Calculated properties

1. paramontroseite VO₂, biaxially strained by -2.4% in the (010) plane, cell otherwise fixed: HSE06 (remark: doubtful) calculated Eg 0.7 eV [observed: unstrained VO2 (P21/c): band gap = 0.6 eV (298 K)]
2. SnMoSe₄ (space group C2/m, monoclinic): r²SCAN+rVV10 reflectance at 589 nm 27.39 %, 589 nm refractive index 2.318, k (589 nm) 1.327, 193 nm refractive index 1.791, k (193 nm) 2.191
3. C₄H₈N₂S₄ (space group C2/m, monoclinic): HSE06+D3(BJ) volume per atom 14 Å³ per atom
4. La₃Ni₂S₆ (space group I4/mmm, tetragonal): r²SCAN+rVV10+SOC volume per atom 22 Å³ per atom
5. CsLi₃Ta₄O₁₂ (space group Im3̄, cubic): PBEsol ΔEf -2.6 eV/atom
6. MoAu5 (space group P-62m): HSE06 calculated Eg 0.0 eV
7. W₂CrTe₄Se₂ (space group P3m1, trigonal), spin-polarized, FM: LDA total magnetic moment per atom 0.2 Bohr magnetons per atom
8. HfTa₂VS₈ (space group P2/m, monoclinic): r²SCAN+rVV10 total magnetic moment per atom 0.2 Bohr magnetons per atom
9. Ne (space group Im-3m), at 1.5 GPa: HSE06+D3 (remark: doubtful: two programs disagree under rVV10) lattice parameter a 3.156 Å, average nearest-neighbor distance 2.733 Å, avg. NN distance at the Ne site (8 neighbors) 2.733 Å
10. cubic perovskite KMnCl₃, at 2 GPa: LDA (remark: doubtful) effective mass of electrons 2.68 m₀
11. MgZr₂Pt₉ (space group P4/mmm, tetragonal), (110)-plane biaxial strain: -1%: r²SCAN out-of-plane strain normal to (110) 0.914 %
12. GdAgO₂ (space group R3̄m, rhombohedral): HSE06 calculated Eg 3.7 eV
13. Ba6SbP5 (space group P31m): vdW-DF3-opt2 (remark: doubtful: it includes the strain energy of another functional's geometry) ΔEf -1.0 eV/atom
14. Hf2ZrNi4P4 (space group I-42m): MACE-MPA-0 (machine-learned potential) (remark: without LO-TO splitting) highest-frequency Γ mode without LO–TO splitting 366 cm-1
15. weberite-type La₃NbO₇ (space group Pnma, orthorhombic), (100)-plane biaxial strain: -1.2%: HISS (remark: doubtful) effective mass of electrons 1.74 m₀
16. MnZn₇ (space group R3̄m, rhombohedral): PBEsol density of states within about 0.4 eV of the Fermi energy 0.330 states/eV per atom, maximum spin magnetic moment on a single atom 2.548 Bohr magnetons